Calculated properties

| crystal | system | theory | remark | result |
|---|---|---|---|---|
| half-monolayer (2×1) phase of O in triply coordinated sites on Mo(110) | surface Mo atom (bonded to H, O and 10 Mo, and to Ge of the adsorbate; 1.1 Å below the adsorbate-free surface's top heavy atom; one of 2 alike) beside reacted GeH4 (split into GeH3 (on Mo) and H (on Mo)), coverage 0.89 per nm² | PBEsol ΔSCF on r2SCAN+rVV10 geometries | its lab check passed, but had no case like this; other products may be lower | core-level Mo 3d5/2 binding energy (from the Fermi level, calibrated to one measured line) 227.98 eV; core-level Mo 3d5/2 binding-energy shift (relative to the substrate's own line) 0.09 eV |
| amorphous SiO2 with a surface OH density of 4.1 nm⁻² | Mo atom (in a molecule with no bond to the surface; bonded to 6 C) of intact adsorbed Mo(CO)6, coverage 0.69 per nm² | r2SCAN ΔSCF on r2SCAN+rVV10 geometries | its lab check passed, but had no case like this; one small patch, and a learned potential made the glass; the surface is metastable, as it has a lower form; its calibration, in a metal, may not carry over; less sure for a transition metal in a compound | core-level Mo 3d5/2 binding energy (from the vacuum level of the adsorbate-free surface, calibrated to one measured line) 234.33 eV |